First-principles data

1. Ti₁₀Al₃Sb₃ (P-62m), neutral Vac_Sb center, 32-atom cell, from the pure elements: PET-OMAD-S (machine-learned potential) formation energy 3.7 eV
2. InAl3As2Sb2 (P3m1), (11-20) surface, 10.6 Å film: DFT-r2SCAN electron affinity 3.8 eV
3. NbW₃Co₃NiGe₄ (Pm): DFT-PBEsol density of states within about 0.4 eV of the Fermi level 0.694 states/eV per atom, energy of mixing from NbW3Ni4Ge4 and NbW3Co4Ge4 in the Pm structure 4.690 meV/atom
4. Cd₂Hg₂Se₃Te (P1), Bi_Hg center (next to 2 Se and 2 Te), 1 in 8: DFT-HSE06 substitution energy 1.5 eV